First-principles data

compound; space group; case; functional; remark; vertical emission energy for radiative electron capture at charge state 0 [eV]; vertical absorption energy for exciting an electron from the defect at charge -1 to the conduction band [eV]
monoclinic HfO2; P21/c; N on O's site, on the O site with 4 Hf neighbours at a mean 2.20 Å, net spin 1 μB at charge 0 and 0 μB at charge -1, in a metastable form at charge 0; HISS; "one charge is never the lowest (negative U); such values missed their lab check"; 3.06; 5.75